Computed values

TaNiCuZn [F$\bar{4}$3m] by r2SCAN+rVV10 -> volume 13.0 Å³ per atom
Cu$_{3}$Co [R$\bar{3}$m] by r2SCAN -> formation energy 0.13 eV per atom
Sr2IrGa [R3m] by r2SCAN+SOC -> volume 33.0 Å³ per atom
TeSeO$_{6}$ [R$\bar{3}$] by PBEsol -> volume 10.6 Å³ per atom
MgZnTe$_{2}$ [P$\bar{4}$m2], +0.5% biaxial strain in the (100) plane by HSE06 -> calculated band gap 2.44 eV
NaLuRuH$_{6}$ [F$\bar{4}$3m], +4.5% shear strain between [110] and [001] by AM05 -> calculated band gap 2.53 eV
Ca2AuN [#166] by PBEsol on HSE06 bands + spin-orbit coupling -> electron mobility at 300 K (mean over directions) 586.4 cm²/(V s), electron mobility at 300 K (in the basal plane) 746.7 cm²/(V s), electron mobility at 300 K (along c) 265.8 cm²/(V s)
ScZrCu$_{2}$ [P4mm] by LDA -> formation energy -0.14 eV per atom